Calculated properties

formula; space group; case; functional; result
Ba2AlNbO6; Fm-3m; -; SevenNet-l3i5 (machine-learned potential); wavenumber of the lowest-lying optical phonon at the Brillouin zone centre (negative if imaginary) 129.1 cm⁻¹
orthorhombic Ru2RhAl3; Cmmm; -; HSE06; wavenumber of the lowest-lying optical phonon at the Brillouin zone centre (negative if imaginary) 138.0 cm⁻¹
rhombohedral Zn3In2O6; R3m; -; HSE06; wavenumber of the lowest-lying optical phonon at the Brillouin zone centre (negative if imaginary) 56.07 cm⁻¹
Ba2As; I4/mmm; -; MACE-MPA-0 (machine-learned potential); wavenumber of the lowest-lying optical phonon at the Brillouin zone centre (negative if imaginary) 22.45 cm⁻¹
triclinic CuAgZnSiSTe3; P1; -; HSE06; wavenumber of the lowest-lying optical phonon at the Brillouin zone centre (negative if imaginary) 47.47 cm⁻¹
trigonal Ni2AuSn2; P3m1; pressurized to 12 GPa; PBEsol; wavenumber of the lowest-lying optical phonon at the Brillouin zone centre (negative if imaginary) 87.37 cm⁻¹
monoclinic PbGe2F6; C2/m; -; r2SCAN; "wavenumber of the lowest-lying optical phonon at the Brillouin zone centre (negative if imaginary) 11.66 cm⁻¹; average high-frequency dielectric constant 3.003; direction-averaged n(0) 1.733"
rhombohedral Ge4CuSSe4; R3m; -; MACE-MPA-0 (machine-learned potential); wavenumber of the lowest-lying optical phonon at the Brillouin zone centre (negative if imaginary) 13.60 cm⁻¹